Cu3Os5Er8 (#25), neutral missing Os atom, Os-rich
functional: DFT (r2SCAN)
formation enthalpy: 1.0 eV

Pt6Al3Ge2Si (P21), (30-2) surface
functional: DFT (PBEsol)
surface energy γ: 1.4 J/m²

PdHf8Ge4Te8 (R-3m)
functional: DFT (r2SCAN)
modulus of rigidity (G): 33 GPa
elastic modulus: 84 GPa

Ga3Ni8LiO16 (#5)
functional: DFT (r2SCAN)
energy relative to competing phases: 24 meV atom⁻¹